{"compound": "tetragonal intermetallic Nb₂Pd₉Bi", "space_group": "No. 123", "system": "W replacing Nb (W_Nb), 1 in 4", "method": "r2SCAN", "average DOS within approximately ±0.4 eV of the Fermi level [states/eV per atom]": 0.745}
{"compound": "monoclinic Ti₆PtNiSi₈ (titanium platinum nickel silicide)", "space_group": "No. 6", "method": "r2SCAN", "average DOS within approximately ±0.4 eV of the Fermi level [states/eV per atom]": 0.553}